{"formula": "BiGa2AlSe6", "sg": "C2/c", "xc": "r2SCAN+rVV10", "V/N [Å³/atom]": 28.5}
{"formula": "TiWB", "sg": "Fmmm", "xc": "r2SCAN", "unscreened plasma energy of the conduction electrons [eV]": 4.30, "minimum Drude plasma frequency over polarization directions [eV]": 3.32, "first (lowest) plasmon energy [eV]": 22.91, "solar energy absorption of an opaque layer [%]": 44, "VLT (10 nm film) [%]": 18, "spectral extent of optical hyperbolicity [eV]": 0.00}
{"formula": "Co5Ni4Rh", "sg": "P1", "xc": "r2SCAN", "mean Bader basin volume V_Bader of Co [Å3]": 10.5, "mean Bader basin volume V_Bader of Ni [Å3]": 10.8, "mean Bader basin volume V_Bader of Rh [Å3]": 14.5}
{"formula": "SrMgCu", "sg": "P-62m", "xc": "r2SCAN", "nearest-neighbour Mg–Cu distance [Å]": 2.83, "nearest-neighbour Sr–Cu distance [Å]": 3.21}
{"formula": "PbAcAg2F8", "sg": "P-1", "xc": "r2SCAN", "ΔE_f [eV atom⁻¹]": -2.63}
{"formula": "Rb2Ti(PO4)2", "sg": "P-3", "xc": "r2SCAN", "ratio of bulk to shear moduli (K/G)": 1.97, "compressional wave velocity [km/s]": 4.89, "speed of sound (transverse waves) [km/s]": 2.69, "Debye velocity [km/s]": 3.00, "Debye temperature θ_D [K]": 355, "κ_min [W/mK]": 0.90}
{"formula": "EuInAs", "sg": "P4/nmm", "xc": "HSE06", "calculated VBM–CBM gap [eV]": 0.00}
{"formula": "Ba4BiTe2Br", "sg": "I4/mmm", "xc": "r2SCAN+rVV10", "ratio of bulk to shear moduli (K/G)": 1.73, "compressional wave velocity [km/s]": 3.11, "speed of sound (transverse waves) [km/s]": 1.78, "Debye velocity [km/s]": 1.98, "Debye temperature θ_D [K]": 168, "κ_min [W/mK]": 0.30}
{"formula": "Sr2Pt3O9", "sg": "I23", "xc": "r2SCAN", "compression modulus [GPa]": 72}
{"formula": "CaAu2Ga", "sg": "Pnma", "xc": "r2SCAN", "main component V_zz of the EFG tensor at Ca [×10²¹ V/m²]": -1.42, "Ca quadrupolar asymmetry parameter η_Q": 0.36, "magnitude of C_Q(Ca) [MHz]": 1.40, "frequency of the uppermost Ca NQR line [MHz]": 0.297, "main component V_zz of the EFG tensor at Ga [×10²¹ V/m²]": 5.78, "Ga quadrupolar asymmetry parameter η_Q": 0.18}
{"formula": "Ca2NiIO6", "sg": "P21/c", "xc": "HSE06", "calculated direct band gap [eV]": 2.26}
{"formula": "Sr3Mg2In3", "sg": "Immm", "xc": "r2SCAN", "nearest-neighbour Mg–In distance [Å]": 3.01, "nearest-neighbour Sr–Mg distance [Å]": 3.38, "nearest-neighbour Sr–In distance [Å]": 3.48}